Calculated properties

Formula  Symmetry  Method  Number of electrons in occupied 3d states per Sc atom  Centre of gravity of the occupied Sc 3d states with respect to the Fermi energy [eV]  Number of electrons in occupied 4d states per Ag atom  Centre of gravity of the occupied Ag 4d states with respect to the Fermi energy [eV]  Number of electrons in occupied 4s states per Ga atom  Centre of gravity of the occupied Ga 4s states with respect to the Fermi energy [eV]
Sc3AgGa2  P-3m1  r2SCAN meta-GGA  1.9  -1.87  9.7  -5.41  1.3  -6.60